Relaxed structures from a DFT study of an N vacancy near the interface of HfO2 on GaN(0001)

They can include metastable forms and reference structures, such as a clean host or a free molecule. Learned potentials proposed many of the starting structures, and made any amorphous part.

A periodic cell (Ga75H4Hf36N74O73, charge -4, net moment 1 μB), relaxed in r2SCAN:
262
Lattice="11.4785 0 0 -0.4415 11.47 0 0.3635 -0.1144 23.3649" pbc="T T T"
N 6.694 0.379 0.083
N 8.916 2.558 0.05
N 5.776 3.303 0.069
N 2.583 3.897 0.125
N 10.955 4.699 0.108
N 4.901 6.314 0.08
N 1.8 7.013 0.056
N 10.224 7.854 0.093
N 0.978 10.227 0.113
N 0.529 1.533 0.174
N 6.975 8.596 0.207
N 4.152 9.306 0.191
N 7.989 5.603 0.262
N 9.293 10.886 0.329
N 3.65 0.918 0.36
Ga 4.36 4.508 0.698
Ga 1.28 5.236 0.683
Ga 0.545 8.396 0.68
Ga 8.784 9.041 0.723
Ga 8.453 0.808 0.779
Ga 10.707 2.879 0.771
Ga 7.529 3.749 0.766
Ga 9.819 6.082 0.8
Ga 3.522 7.547 0.807
Ga 5.813 10.036 0.835
Ga 2.779 10.543 0.759
Ga 5.367 1.573 0.878
Ga 2.223 2.155 0.862
Ga 6.599 6.822 0.937
Ga -0.371 11.337 0.98
N 8.424 0.727 2.75
N 7.533 3.782 2.743
N 4.413 4.537 2.701
N 1.318 5.281 2.697
N 0.474 8.358 2.684
N 8.835 9.102 2.72
N 5.337 1.506 2.81
N 2.224 2.208 2.811
N 10.632 2.963 2.752
N 9.729 6.069 2.752
N 6.62 6.822 2.844
N 3.539 7.578 2.758
N 5.785 9.939 2.796
N 2.696 10.628 2.752
N 11.058 11.374 2.875
Ga 6.665 0.237 3.436
Ga 3.562 0.942 3.414
Ga 0.461 1.712 3.447
Ga 8.859 2.505 3.404
Ga 5.752 3.305 3.4
Ga 2.65 4.021 3.364
Ga 11.048 4.769 3.367
Ga 7.974 5.555 3.429
Ga 4.834 6.3 3.422
Ga 1.759 7.059 3.364
Ga 10.184 7.859 3.366
Ga 7.087 8.628 3.421
Ga 4.011 9.365 3.397
Ga 0.944 10.101 3.415
Ga 9.265 10.876 3.414
N 2.65 4.032 5.32
N 11.013 4.784 5.324
N 1.752 7.076 5.32
N 10.153 7.853 5.323
N 6.64 0.214 5.375
N 3.546 0.964 5.364
N 0.442 1.727 5.385
N 8.827 2.498 5.363
N 5.737 3.293 5.353
N 7.936 5.566 5.377
N 4.836 6.33 5.368
N 7.074 8.617 5.376
N 3.986 9.363 5.354
N 0.904 10.129 5.357
N 9.27 10.892 5.363
Ga 8.408 0.705 6.02
Ga 5.313 1.498 5.992
Ga 2.216 2.257 5.994
Ga 10.597 3.01 6.015
Ga 7.501 3.78 6.019
Ga 4.394 4.555 6.014
Ga 1.305 5.293 5.978
Ga 9.714 6.078 6.002
Ga 6.595 6.841 6.035
Ga 3.494 7.592 6.039
Ga 0.435 8.344 6.003
Ga 8.845 9.111 6.038
Ga 5.742 9.89 6.01
Ga 2.666 10.641 6.006
Ga 11.047 11.399 6.002
N 5.317 1.504 7.927
N 2.208 2.268 7.935
N 1.259 5.265 7.893
N 9.677 6.087 7.948
N 0.39 8.371 7.917
N 5.732 9.902 7.948
N 2.653 10.656 7.943
N 11.04 11.414 7.945
N 8.404 0.688 7.961
N 10.581 2.992 7.963
N 7.484 3.78 7.968
N 4.376 4.576 7.953
N 6.563 6.859 7.994
N 3.452 7.607 7.984
N 8.839 9.122 7.989
Ga 3.543 0.988 8.537
Ga 6.621 0.211 8.595
Ga 0.458 1.716 8.591
Ga 8.81 2.48 8.584
Ga 5.681 3.303 8.615
Ga 2.609 4.077 8.619
Ga 10.985 4.804 8.612
Ga 7.913 5.587 8.604
Ga 7.064 8.655 8.635
Ga 3.97 9.376 8.625
Ga 0.878 10.12 8.589
Ga 4.761 6.354 8.68
Ga 10.162 7.843 8.693
Ga 9.302 10.897 8.655
Ga 1.63 7.044 8.766
N 3.561 1.039 10.448
N 6.65 0.25 10.53
N 8.792 2.453 10.532
N 5.636 3.347 10.539
N 7.848 5.598 10.547
N 0.912 10.106 10.517
N 0.485 1.701 10.551
N 2.566 4.15 10.558
N 10.851 4.763 10.558
N 4.712 6.441 10.643
N 7.099 8.705 10.573
N 4.047 9.498 10.566
N 9.339 10.91 10.619
N 10.215 7.818 10.655
Ga 7.427 3.768 11.049
Ga 5.312 1.546 11.145
Ga 2.271 2.321 11.085
Ga 10.588 2.966 11.053
Ga 6.536 6.936 11.097
Ga 0.759 8.167 11.144
Ga 2.656 10.736 11.072
Ga 8.401 0.664 11.174
Ga 1.145 5.515 11.163
Ga 9.595 6.079 11.322
Ga 3.352 7.807 11.306
Ga 8.902 9.111 11.349
Ga 5.772 9.986 11.27
Ga 11.127 11.358 11.292
Ga 4.256 4.704 11.47
O 5.36 1.331 12.942
O 2.498 2.199 12.944
O 10.67 2.763 12.922
O 7.726 3.661 12.883
O 6.514 7.046 12.942
H 8.856 9.211 12.902
O 2.571 10.937 12.885
O 8.374 0.647 13.107
O 5.269 4.377 13.094
O 2.974 5.246 13.098
O 0.673 8.562 13.067
O 5.789 10.043 13.142
O 0.365 0.017 13.164
O 9.043 6.099 13.166
O 3.512 8.082 13.341
Hf 1.797 6.881 13.656
Hf 8.926 2.479 13.941
Hf 0.803 1.902 13.962
Hf 6.932 5.294 13.981
Hf 3.93 0.821 14.135
Hf 5.284 8.18 14.208
Hf 1.33 10.052 14.333
O 0.128 5.901 14.579
Hf 6.982 11.136 14.649
Hf 4.056 4.606 14.735
O 5.168 6.274 14.795
O 6.975 9.075 14.993
O 8.968 4.159 15.082
Hf 9.671 6.242 15.063
O 1.967 0.812 15.189
O 3.177 10.47 15.206
O 1.494 3.31 15.27
O 10.493 1.892 15.418
O 2.591 5.962 15.443
O 5.652 0.413 15.523
O 7.811 1.715 15.532
O 4.131 2.521 15.49
O 1.538 8.23 15.514
O 6.11 4.167 15.657
O 7.689 6.421 15.68
O -0.032 10.195 15.829
O 8.651 10.751 15.908
O 9.826 7.993 16.221
O 4.418 8.482 16.202
Hf 0.868 4.943 16.258
Hf 6.068 2.253 16.65
Hf 10.796 0.205 16.666
Hf 7.931 8.845 16.679
O 10.155 5.274 16.834
Hf 9.462 3.207 16.944
Hf 3.029 7.283 16.949
Hf 4.298 10.486 16.872
Hf 2.559 2.204 16.967
O 4.702 5.827 17.221
Hf 0.107 8.626 17.186
O 6.35 10.199 17.152
O 2.554 4.3 17.288
Hf 6.775 5.509 17.374
O 7.587 3.503 17.544
O 0.796 6.6 17.517
O 0.896 1.224 17.566
O 3.57 0.531 17.732
O 11.527 3.685 17.666
O 6.92 7.537 17.938
O 2.084 8.973 17.912
O 9.88 1.484 18.058
O 4.526 2.868 18.085
O 10.686 10.243 18.212
O 6.109 0.906 18.297
Hf 3.887 4.77 18.724
O 8.573 5.85 18.741
O 8.26 9.585 18.687
Hf 10.68 5.635 18.874
O 4.487 9.842 18.856
O 3.157 6.787 19.007
O 10.498 7.674 19.134
Hf 11.6 2.301 19.181
O 5.935 4.929 19.223
Hf 6.42 10.587 19.176
O 2.263 2.669 19.3
Hf 4.297 1.245 19.601
O 10.071 3.733 19.586
Hf 8.009 7.559 19.684
Hf 2.917 8.972 19.749
Hf 9.681 10.535 19.949
O 1.229 5.163 20.215
O 11.452 0.618 20.324
O 8.377 0.22 20.442
O 6.471 8.933 20.447
O 2.4 10.763 20.41
O 5.719 0.122 20.729
O 5.561 2.563 20.663
O 1.31 7.985 20.778
O 3.898 4.733 20.858
O 9.053 8.785 20.996
Hf 6.134 4.469 21.127
O 10.101 5.922 21.069
Hf 2.499 6.401 21.228
O 6.955 6.467 21.161
O 3.988 7.869 21.153
O 0.218 2.931 21.271
O 7.919 3.473 21.257
Hf 10.837 7.893 21.296
O 11.151 9.934 21.287
O 2.942 1.566 21.389
Hf 2.152 3.486 21.352
Hf 7.075 1.38 21.512
Hf 1.465 0.018 21.641
Hf 9.968 3.953 21.61
Hf 5.784 7.998 22.015
H 8.234 5.726 22.637
H 3.973 0.929 22.707
H 9.774 10.767 22.683

A periodic cell (Ga75H4Hf36N74O73, charge -3), relaxed in r2SCAN:
262
Lattice="11.4785 0 0 -0.4415 11.47 0 0.3635 -0.1144 23.3649" pbc="T T T"
N 6.703 0.402 0.074
N 8.926 2.578 0.062
N 5.768 3.348 0.068
N 2.561 3.96 0.091
N 10.959 4.712 0.133
N 4.891 6.36 0.089
N 1.825 7.009 0.106
N 10.238 7.858 0.081
N 0.986 10.235 0.109
N 0.549 1.566 0.169
N 6.987 8.621 0.207
N 4.155 9.333 0.193
N 7.989 5.622 0.263
N 9.309 10.909 0.309
N 3.653 0.957 0.359
Ga 4.364 4.549 0.701
Ga 0.541 8.411 0.691
Ga 8.804 9.059 0.708
Ga 8.462 0.826 0.783
Ga 10.71 2.892 0.796
Ga 7.53 3.769 0.77
Ga 1.247 5.245 0.771
Ga 9.814 6.096 0.81
Ga 5.819 10.062 0.841
Ga 2.786 10.575 0.764
Ga 5.376 1.606 0.866
Ga 2.225 2.185 0.875
Ga 6.609 6.842 0.944
Ga 3.55 7.59 0.856
Ga -0.358 11.366 0.97
N 8.429 0.743 2.746
N 7.535 3.8 2.743
N 4.409 4.562 2.7
N 1.318 5.299 2.732
N 0.477 8.375 2.685
N 8.842 9.12 2.707
N 5.342 1.527 2.799
N 2.231 2.239 2.809
N 10.635 2.981 2.766
N 9.73 6.085 2.758
N 6.621 6.842 2.845
N 3.542 7.604 2.786
N 5.788 9.959 2.795
N 2.699 10.651 2.75
N 11.064 11.396 2.864
Ga 6.669 0.258 3.435
Ga 3.569 0.965 3.413
Ga 8.858 2.52 3.408
Ga 5.753 3.325 3.4
Ga 2.659 4.043 3.389
Ga 11.039 4.785 3.391
Ga 7.974 5.572 3.434
Ga 4.84 6.32 3.436
Ga 1.761 7.086 3.385
Ga 10.183 7.877 3.369
Ga 7.094 8.649 3.42
Ga 4.016 9.395 3.411
Ga 0.946 10.123 3.415
Ga 9.272 10.893 3.41
Ga 0.467 1.73 3.453
N 5.735 3.308 5.35
N 2.649 4.049 5.333
N 11.014 4.798 5.338
N 1.75 7.092 5.33
N 10.151 7.867 5.32
N 6.641 0.229 5.371
N 3.546 0.98 5.36
N 0.446 1.741 5.385
N 8.828 2.512 5.363
N 7.935 5.58 5.378
N 4.836 6.346 5.374
N 7.075 8.633 5.372
N 3.986 9.382 5.359
N 0.905 10.145 5.352
N 9.272 10.906 5.357
Ga 8.408 0.716 6.018
Ga 5.313 1.512 5.991
Ga 2.217 2.27 6
Ga 10.597 3.021 6.019
Ga 7.5 3.792 6.019
Ga 4.396 4.569 6.021
Ga 1.305 5.31 5.992
Ga 9.711 6.094 6.006
Ga 6.596 6.858 6.036
Ga 3.494 7.609 6.045
Ga 0.431 8.363 6.002
Ga 8.844 9.126 6.037
Ga 5.744 9.905 6.012
Ga 2.665 10.658 6.008
Ga 11.047 11.412 6.002
N 5.315 1.511 7.923
N 2.208 2.278 7.937
N 1.259 5.283 7.906
N 9.674 6.096 7.948
N 0.38 8.386 7.909
N 5.729 9.91 7.947
N 2.651 10.666 7.942
N 11.038 11.424 7.943
N 8.402 0.694 7.958
N 10.581 3 7.964
N 7.481 3.786 7.965
N 4.373 4.585 7.955
N 6.56 6.87 7.991
N 3.447 7.616 7.987
N 8.833 9.132 7.985
Ga 3.542 0.996 8.537
Ga 6.619 0.218 8.592
Ga 0.458 1.723 8.591
Ga 8.809 2.485 8.578
Ga 5.678 3.309 8.609
Ga 2.606 4.086 8.621
Ga 10.982 4.813 8.611
Ga 7.908 5.595 8.596
Ga 7.061 8.664 8.636
Ga 3.969 9.383 8.626
Ga 0.875 10.13 8.585
Ga 4.759 6.363 8.678
Ga 10.154 7.853 8.688
Ga 9.3 10.903 8.652
Ga 1.621 7.068 8.761
N 3.559 1.039 10.447
N 6.644 0.248 10.527
N 8.791 2.451 10.528
N 5.63 3.346 10.53
N 7.842 5.597 10.536
N 0.911 10.1 10.512
N 0.486 1.698 10.55
N 2.56 4.151 10.559
N 10.851 4.764 10.556
N 4.713 6.438 10.639
N 10.203 7.819 10.649
N 7.094 8.707 10.574
N 4.04 9.489 10.568
N 9.338 10.909 10.616
Ga 10.588 2.965 11.042
Ga 7.423 3.767 11.028
Ga 5.31 1.546 11.141
Ga 2.271 2.32 11.085
Ga 6.534 6.936 11.09
Ga 0.749 8.152 11.114
Ga 2.654 10.732 11.061
Ga 8.396 0.658 11.161
Ga 1.14 5.495 11.187
Ga 9.587 6.079 11.302
Ga 3.349 7.792 11.309
Ga 8.897 9.112 11.348
Ga 5.765 9.985 11.269
Ga 11.126 11.353 11.285
Ga 4.26 4.699 11.452
O 5.359 1.335 12.94
O 2.5 2.195 12.947
O 10.674 2.758 12.913
O 7.708 3.647 12.86
O 6.495 7.034 12.937
H 8.852 9.213 12.902
O 2.572 10.933 12.875
O 0.669 8.543 13.046
O 8.363 0.631 13.101
O 5.263 4.374 13.084
O 2.968 5.233 13.093
O 9.021 6.094 13.142
O 5.78 10.04 13.145
O 0.373 0.005 13.159
O 3.493 8.082 13.368
Hf 1.79 6.862 13.645
Hf 8.921 2.467 13.898
Hf 0.802 1.886 13.958
Hf 6.924 5.278 13.965
Hf 3.931 0.81 14.123
Hf 5.276 8.165 14.2
Hf 1.333 10.029 14.303
O 0.113 5.88 14.581
Hf 6.985 11.116 14.643
Hf 4.048 4.593 14.718
O 5.159 6.261 14.805
O 8.944 4.147 15.034
Hf 9.655 6.231 15.027
O 6.972 9.06 14.981
O 1.975 0.806 15.192
O 3.181 10.449 15.193
O 1.481 3.29 15.288
O 10.49 1.864 15.395
O 2.569 5.929 15.444
O 5.658 0.407 15.517
O 7.831 1.725 15.543
O 4.129 2.514 15.484
O 1.523 8.203 15.506
O 6.102 4.153 15.643
O 7.675 6.414 15.675
O -0.029 10.184 15.8
O 8.655 10.73 15.906
O 9.821 7.973 16.207
O 4.412 8.453 16.214
Hf 0.84 4.924 16.267
Hf 6.064 2.25 16.628
Hf 10.8 0.185 16.65
Hf 7.927 8.814 16.66
O 10.079 5.247 16.797
Hf 2.56 2.192 16.946
Hf 9.418 3.153 16.882
Hf 3.027 7.24 16.941
Hf 4.299 10.462 16.85
Hf 0.11 8.604 17.14
O 6.354 10.187 17.136
O 4.662 5.775 17.224
O 2.511 4.284 17.324
Hf 6.726 5.499 17.351
O 7.568 3.502 17.534
O 0.745 6.571 17.528
O 0.897 1.232 17.574
O 3.579 0.516 17.721
O 11.453 3.686 17.673
O 6.909 7.526 17.934
O 2.083 8.938 17.887
O 9.869 1.464 18.04
O 4.513 2.848 18.087
O 10.701 10.217 18.19
O 6.136 0.905 18.293
O 8.504 5.82 18.738
O 8.271 9.558 18.676
Hf 3.854 4.743 18.767
Hf 10.5 5.611 18.807
O 4.495 9.846 18.848
O 3.144 6.746 19.019
O 10.446 7.643 19.142
Hf 11.573 2.283 19.178
O 5.907 4.917 19.226
Hf 6.443 10.574 19.153
O 2.229 2.743 19.34
Hf 4.369 1.208 19.56
O 10.081 3.726 19.629
Hf 7.998 7.575 19.692
Hf 2.923 8.942 19.702
Hf 9.704 10.489 19.933
O 11.445 0.587 20.324
O 8.402 0.193 20.425
O 6.498 8.935 20.444
O 2.375 10.695 20.384
O 5.751 0.099 20.713
O 5.588 2.542 20.657
O 1.386 5.137 20.668
O 1.386 7.903 20.814
O 3.934 4.722 20.945
O 9.075 8.762 21.012
Hf 6.168 4.447 21.122
O 10.084 5.9 21.065
O 4.042 7.906 21.114
O 6.953 6.471 21.17
O 11.204 9.866 21.229
O 2.977 1.479 21.34
O 0.234 2.889 21.278
O 7.944 3.45 21.262
Hf 10.87 7.832 21.273
Hf 2.182 3.348 21.386
Hf 2.651 6.447 21.395
Hf 7.113 1.357 21.492
Hf 1.471 -0.053 21.616
Hf 9.998 3.941 21.643
Hf 5.824 8.022 22.033
H 8.243 5.742 22.636
H 3.975 0.945 22.704
H 9.765 10.803 22.662

A periodic cell (Ga75H4Hf36N74O73, charge -2, net moment 1 μB), relaxed in r2SCAN:
262
Lattice="11.4785 0 0 -0.4415 11.47 0 0.3635 -0.1144 23.3649" pbc="T T T"
N 6.704 0.426 0.065
N 8.931 2.607 0.073
N 5.76 3.391 0.071
N 2.557 3.987 0.1
N 10.96 4.733 0.135
N 4.881 6.391 0.107
N 1.825 7.031 0.121
N 10.241 7.874 0.077
N 0.986 10.258 0.104
N 0.556 1.602 0.172
N 6.989 8.642 0.202
N 4.152 9.357 0.192
N 7.989 5.645 0.265
N 9.312 10.934 0.302
N 3.654 0.988 0.362
Ga 4.356 4.581 0.713
Ga 0.539 8.433 0.691
Ga 8.809 9.081 0.7
Ga 8.465 0.853 0.778
Ga 10.713 2.921 0.808
Ga 7.527 3.795 0.773
Ga 1.242 5.268 0.784
Ga 9.815 6.115 0.814
Ga 5.82 10.085 0.835
Ga 2.787 10.605 0.762
Ga 5.378 1.64 0.856
Ga 2.228 2.214 0.889
Ga 6.611 6.865 0.947
Ga 3.544 7.62 0.872
Ga -0.355 11.399 0.964
N 8.432 0.772 2.742
N 7.536 3.826 2.746
N 4.406 4.59 2.713
N 1.319 5.329 2.746
N 0.479 8.403 2.689
N 8.846 9.147 2.702
N 5.346 1.556 2.793
N 2.235 2.272 2.823
N 10.64 3.013 2.779
N 9.736 6.109 2.766
N 6.625 6.867 2.848
N 3.543 7.634 2.801
N 5.791 9.987 2.79
N 2.7 10.681 2.75
N 11.067 11.427 2.861
Ga 6.673 0.287 3.427
Ga 3.574 0.995 3.411
Ga 8.862 2.547 3.408
Ga 5.754 3.351 3.399
Ga 2.657 4.075 3.405
Ga 11.047 4.814 3.408
Ga 7.979 5.597 3.434
Ga 4.844 6.347 3.437
Ga 1.761 7.115 3.392
Ga 10.185 7.904 3.367
Ga 7.097 8.677 3.412
Ga 4.02 9.427 3.408
Ga 0.947 10.153 3.41
Ga 9.275 10.92 3.402
Ga 0.469 1.758 3.458
N 1.756 7.125 5.344
N 10.155 7.894 5.325
N 6.646 0.257 5.366
N 3.549 1.012 5.361
N 0.45 1.772 5.392
N 8.837 2.541 5.366
N 5.739 3.334 5.351
N 2.646 4.086 5.356
N 11.033 4.831 5.363
N 7.946 5.604 5.381
N 4.844 6.37 5.379
N 7.079 8.66 5.367
N 3.992 9.414 5.359
N 0.906 10.176 5.353
N 9.275 10.934 5.353
Ga 11.488 -0.026 5.995
Ga 8.412 0.745 6.012
Ga 5.319 1.537 5.986
Ga 2.22 2.299 6.003
Ga 10.604 3.052 6.026
Ga 7.506 3.816 6.015
Ga 4.403 4.592 6.021
Ga 1.315 5.354 6.028
Ga 9.718 6.119 6.009
Ga 6.609 6.884 6.027
Ga 3.508 7.641 6.029
Ga 0.433 8.397 5.995
Ga 8.845 9.156 6.027
Ga 5.753 9.935 6.003
Ga 2.668 10.69 5.998
N 11.476 -0.011 7.939
N 5.319 1.53 7.921
N 2.21 2.313 7.946
N 0.382 8.423 7.914
N 5.738 9.935 7.942
N 2.652 10.694 7.936
N 8.408 0.723 7.955
N 10.595 3.042 7.977
N 7.49 3.807 7.964
N 4.381 4.6 7.957
N 1.285 5.362 7.976
N 9.687 6.116 7.957
N 6.578 6.89 7.984
N 3.476 7.646 7.98
N 8.834 9.159 7.98
Ga 3.546 1.024 8.533
Ga 6.626 0.241 8.586
Ga 0.461 1.753 8.593
Ga 8.82 2.51 8.576
Ga 5.69 3.322 8.601
Ga 2.62 4.112 8.641
Ga 11 4.848 8.637
Ga 7.919 5.61 8.592
Ga 7.063 8.685 8.63
Ga 3.98 9.421 8.606
Ga 0.874 10.178 8.571
Ga 9.299 10.931 8.647
Ga 4.79 6.373 8.652
Ga 1.674 7.171 8.726
Ga 10.142 7.878 8.668
N 3.561 1.038 10.443
N 6.641 0.249 10.525
N 8.802 2.465 10.528
N 5.644 3.342 10.525
N 7.862 5.599 10.534
N 0.897 10.126 10.499
N 0.487 1.716 10.553
N 2.578 4.151 10.583
N 10.899 4.795 10.59
N 4.756 6.405 10.613
N 10.173 7.83 10.636
N 7.085 8.714 10.571
N 4.019 9.474 10.553
N 9.332 10.923 10.612
Ga 7.433 3.771 11.031
Ga 5.311 1.545 11.14
Ga 2.275 2.312 11.095
Ga 10.592 2.981 11.053
Ga 6.563 6.936 11.094
Ga 0.621 8.221 11.062
Ga 2.647 10.735 11.056
Ga 8.39 0.67 11.166
Ga 3.433 7.735 11.229
Ga 1.18 5.42 11.339
Ga 9.591 6.081 11.318
Ga 8.873 9.137 11.346
Ga 5.75 9.988 11.269
Ga 11.114 11.379 11.282
Ga 4.306 4.661 11.432
O 5.344 1.338 12.936
O 10.662 2.75 12.92
O 7.7 3.645 12.863
O 6.487 7.022 12.938
H 8.855 9.214 12.899
O 2.565 10.924 12.865
O 2.485 2.18 12.951
O 0.756 8.515 12.957
O 8.343 0.621 13.104
O 5.245 4.364 13.083
O 2.93 5.195 13.129
O 9.026 6.097 13.146
O 5.744 10.027 13.139
O 0.358 -0.015 13.154
O 3.505 7.98 13.187
Hf 1.777 6.822 13.697
Hf 8.905 2.454 13.908
Hf 0.788 1.867 13.967
Hf 6.907 5.266 13.976
Hf 3.926 0.796 14.121
Hf 5.24 8.153 14.182
Hf 1.322 10.025 14.296
O 0.101 5.853 14.586
Hf 4.037 4.566 14.735
Hf 6.974 11.093 14.655
O 5.137 6.25 14.794
O 8.918 4.135 15.043
Hf 9.64 6.208 15.039
O 6.949 9.025 14.955
O 1.966 0.768 15.181
O 3.173 10.409 15.16
O 1.477 3.259 15.295
O 10.474 1.845 15.393
O 1.516 8.184 15.45
O 5.639 0.383 15.514
O 7.817 1.703 15.55
O 4.118 2.491 15.492
O 2.559 5.9 15.462
O 6.09 4.138 15.641
O 7.66 6.413 15.685
O -0.04 10.157 15.795
O 8.64 10.694 15.896
O 9.811 7.951 16.206
O 4.382 8.418 16.175
Hf 0.825 4.888 16.279
Hf 10.781 0.158 16.648
Hf 6.049 2.222 16.64
Hf 7.896 8.759 16.645
O 10.076 5.228 16.802
Hf 4.277 10.426 16.839
Hf 9.4 3.129 16.895
Hf 2.548 2.164 16.959
Hf 3.016 7.198 16.961
Hf 0.096 8.581 17.149
O 6.335 10.155 17.107
O 4.64 5.739 17.221
O 2.497 4.254 17.332
Hf 6.703 5.476 17.361
O 7.549 3.481 17.54
O 0.769 6.556 17.497
O 0.881 1.207 17.573
O 3.57 0.482 17.716
O 11.434 3.656 17.673
O 6.867 7.502 17.94
O 2.082 8.917 17.867
O 9.849 1.438 18.035
O 4.489 2.811 18.101
O 10.693 10.197 18.183
O 6.132 0.878 18.288
O 8.496 5.82 18.73
O 8.26 9.52 18.656
Hf 3.84 4.706 18.783
Hf 10.485 5.598 18.81
O 4.491 9.805 18.829
O 3.14 6.721 19.025
O 10.513 7.63 19.118
Hf 6.436 10.541 19.131
Hf 11.555 2.264 19.186
O 5.893 4.887 19.227
O 2.185 2.745 19.354
Hf 4.355 1.161 19.575
O 10.061 3.713 19.626
Hf 7.96 7.555 19.704
Hf 2.912 8.918 19.697
Hf 9.698 10.459 19.924
O 11.43 0.566 20.327
O 8.396 0.156 20.406
O 6.49 8.921 20.444
O 2.383 10.694 20.356
O 5.747 0.058 20.7
O 5.576 2.504 20.665
O 1.379 5.135 20.711
O 1.402 7.891 20.828
O 3.929 4.697 20.953
O 10.063 5.895 21.049
O 9.08 8.728 20.987
Hf 6.158 4.411 21.131
O 4.038 7.902 21.112
O 6.925 6.452 21.177
O 11.208 9.843 21.214
O 2.97 1.469 21.333
O 11.681 2.878 21.28
O 7.935 3.415 21.257
Hf 10.882 7.811 21.265
Hf 2.15 3.336 21.409
Hf 2.665 6.433 21.426
Hf 7.113 1.321 21.467
Hf 1.473 -0.072 21.601
Hf 9.981 3.934 21.646
Hf 5.811 8.024 22.046
H 8.243 5.764 22.639
H 3.962 0.977 22.707
H 9.768 10.837 22.654
